Calculated properties

[GGA-PBEsol] Al₂AsSb in P3m1, No. 156: lowest ω_opt(Γ) (< 0 if imaginary) = 51.99 cm^-1
[GGA-PBE] ClCsIK in R3m, No. 160, +3.38% shear deformation between [11̄00] and [0001]: lowest ω_opt(Γ) (< 0 if imaginary) = 45.26 cm^-1, average high-frequency dielectric constant = 2.598, n_avg (long-wavelength limit, mean over directions) = 1.612
[SevenNet-l3i5 (machine-learned potential)] NaLaSn2O6 in I-42m: lowest ω_opt(Γ) (< 0 if imaginary) = -137.3 cm^-1
[GFN1-xTB (tight binding)] CN₄Si₂ in P2₁/m, No. 11: lowest ω_opt(Γ) (< 0 if imaginary) = 170.0 cm^-1
[SevenNet-l3i5 (machine-learned potential)] rhombohedral GeTe, at a pressure of 1.5 GPa: lowest ω_opt(Γ) (< 0 if imaginary) = 92.41 cm^-1
[SevenNet-l3i5 (machine-learned potential)] BaCaFe₂O₆ in P4/mmm, No. 123: lowest ω_opt(Γ) (< 0 if imaginary) = -70.62 cm^-1
[MACE-MPA-0 (machine-learned potential)] NbO₆Pb₂Sn in P4/mmm, No. 123: lowest ω_opt(Γ) (< 0 if imaginary) = -83.11 cm^-1
[SevenNet-0 (machine-learned potential)] Hg₃Ta in Pm3̄m, No. 221: lowest ω_opt(Γ) (< 0 if imaginary) = 40.81 cm^-1
[PET-MAD-S 1.6 (machine-learned potential)] NaPSr in P6̄2m, No. 189: lowest ω_opt(Γ) (< 0 if imaginary) = 89.62 cm^-1
[GGA-PBE] cubic I₃PbRb in Pm3̄m, No. 221: lowest ω_opt(Γ) (< 0 if imaginary) = -29.94 cm^-1, extraordinary minus ordinary refractive index = 0.000
[MACE-MPA-0 (machine-learned potential)] Sr2RuSnO6 in C2/m: lowest ω_opt(Γ) (< 0 if imaginary) = 79.16 cm^-1
[optB88-vdW] AgCl₆Cs₂Sc in Fm3̄m, No. 225: lowest ω_opt(Γ) (< 0 if imaginary) = 43.43 cm^-1